First-principles data

We ran r²SCAN on ZnBeSi2N4 (Pc, monoclinic) and found that its calculated lowest direct bandgap is 5.13 eV.
When fayalite (iron(II) orthosilicate) (temperature: 300, mass of: Fe, mass: 24.3) is calculated with Boltzmann equation in r2SCAN+U, with Fe's mass set to 24.3 (remark: without scattering by spins), the directionally averaged κ_L at room temperature from the r2SCAN+U phonon BTE with one element's mass altered is 5.02 W/(m·K), the lattice thermal conductivity along the most conductive direction at room temperature from the Boltzmann transport equation (r2SCAN+U, atomic mass of one element changed) is 6.51 W/(m·K), the lattice thermal conductivity along the least conductive direction at room temperature (BTE, r2SCAN+U, atomic mass of one element modified) is 2.97 W/(m·K), the lattice thermal conductivity anisotropy ratio κ_max/κ_min at room temperature (BTE, r2SCAN+U, one element's mass changed) is 2.19, the mean lattice thermal conductivity κ_l at room temperature with all elements monoisotopic and one assigned a different mass (Boltzmann transport, r2SCAN with a Hubbard U) is 5.04 W/(m·K) and the r²SCAN+U phonon BTE thermal conductivity in the a direction at room temperature with a modified mass for one atomic species is 2.97 W/(m·K).
We ran r²SCAN on CaCuAs (calcium copper arsenide) (P63/mmc, hexagonal) and found that its compression modulus is 71 GPa.
In the lab, BaS2 (C2/c) shows a density of 3.84 g/cm³ (YbS2 type, single crystal, X-ray density, X-ray diffraction). When BaS2 (C2/c) is calculated with rev-vdW-DF2, the density is 3.84 g/cm3 and the decomposition energy ΔE_d (compound minus competing phases) is 4 meV per atom.